Computed values

Task: estimate the r²SCAN result for Al2Au2Fe3 [I4/mmm].
Answer: incompressibility 149 GPa

Q: What does RPBE give for a (10-11)-oriented Bi12La13Ba3 surface [R3]?
A: The DFT-RPBE adsorption energy E_ads of N is -2.01 eV.

Q: What does r²SCAN give for TaAu2 [I4/mmm]?
A: The G is 55 GPa and the modulus of elasticity in tension is 150 GPa.

Q: What does r²SCAN+rVV10 give for LiB4N4 [C2/m]?
A: The theoretical density is 2.19 g/cm^3, the E_hull (compound itself excluded from the hull) is 25 meV/atom, the cohesive energy is 6.36 eV per atom and the electronic DOS g(E_F) is 0.04 per eV per atom.

Task: estimate the r²SCAN result for Nb2TiC3 [Immm].
Answer: atomic volume 10.9 Å³/atom

Task: estimate the HSE06 result for La4C9 [R3c].
Answer: calculated band gap E_g 1.05 eV

Q: What does r²SCAN give for Bi4Pd15La [P4/mmm]?
A: The ΔE_f is -0.33 eV per atom.

Q: What does the study of a defect (r²SCAN+rVV10, against HSE06's band edges) give for the H(i) defect in BiK3O [C2/m]?
A: The defect formation enthalpy at mid-gap E_F under the growth conditions most favourable to the defect is 1.24 eV.

Q: What does the study of doping limits (r²SCAN, against HSE06's band edges) give for cadmium orthoborate [Pnnm]?
A: The p-type Fermi-level pinning energy above the valence-band maximum is 0.72 eV and the n-type doping limit below the conduction band minimum is -0.21 eV.

Task: estimate the r²SCAN result for Mo3Te2O15 [Cc].
Answer: ΔE_f -1.60 eV per atom

Task: estimate the r²SCAN+rVV10 result for Er2TeSe2 [Immm] (remark: 4f moments left out).
Answer: total magnetic moment per atom 0.00 μB per atom

Q: What does r²SCAN give for TaW2Pt2 [P4/mmm]?
A: The incompressibility is 283 GPa.